Simulation summary

Calculations on a Cd-on-Si substitution in ruthenium monosilicide (RuSi) (Pm3̄m) (Δμi ≤ 0 and vacancy E_f ≥ 0 as the only bounds on the rich limits, no limits from other compounds) with DFT-r2SCAN (remark: not checked against measurements; may not be converged with the cell's size) yield a dissolution energy of Cd from bulk Cd (Ru-rich) of 1.67 eV and a dissolution energy of Cd from bulk Cd (Si-rich) of 1.94 eV.
Calculations on a Na-on-Nb substitution in Nb₄N₃ (I4/mmm) (lowest-energy inequivalent site) with optB86b-vdW on r2SCAN geometries (remark: not checked against measurements) yield a heat of solution of sodium (references: bulk Na and bulk Nb) of 1.58 eV.
With PBEsol on r2SCAN geometries, we obtain for a Zn interstitial in tungsten (W) (Pm3̄n) (remark: not checked against measurements) a solution energy of Zn relative to bulk Zn of 6.64 eV.
With RPBE on r2SCAN geometries, we obtain for a Bi-on-Al substitution in purple gold (AuAl₂) (Fm3̄m) (Δμi ≤ 0 and vacancy E_f ≥ 0 as the only bounds on the rich limits, no limits from other compounds) (remark: not checked against measurements) a dissolution energy of Bi from bulk Bi (Au-rich) of 1.30 eV and a dissolution energy of Bi from bulk Bi (Al-rich) of 1.93 eV.
With DFT-r2SCAN, we obtain for an additional Ir atom in organosilicate glass (SiCOH) with a 25% fraction of CH₂ bridging groups (charge state q = +1, electron chemical potential at midgap, average over the cells' most stable sites) (remark: not checked against measurements; the glass is a bond-switching model) a solution energy relative to bulk Ir of 4.32 eV and an incorporation energy relative to an isolated Ir atom of -2.78 eV.
With PBEsol on rescaled r2SCAN geometries, we obtain for P bound to the Zr vacancy in zirconium mononitride (ZrN) (Fm3̄m) (P neighboring 1 N, incl. Zr vacancy formation, μ_P from PH₃ with H₂ as product, μ_Zr from pure Zr) (remark: not checked against measurements) an E_sol (no ZPE) of 6.08 eV and a ΔE_sol (with r2SCAN ZPE correction) of 5.91 eV.
With r2SCAN+rVV10 on r2SCAN geometries, we obtain for Ir interstitial in a-Ga₂O₃ (q = 0, average of the lowest-energy sites of the cells) (remark: not checked against measurements; a learned potential made the glass; charge or spin leaves the guest in some cells) a solution energy relative to bulk Ir of 2.88 eV and an incorporation energy relative to an isolated Ir atom of -4.69 eV.
Calculations on a Ge-on-Ti substitution in pentatitanium trisilicide (Ti₅Si₃) (P6₃/mcm) (lowest-energy inequivalent site) with DFT-r2SCAN (remark: not checked against measurements) yield a heat of solution of germanium (references: bulk Ge and bulk Ti) of 2.35 eV.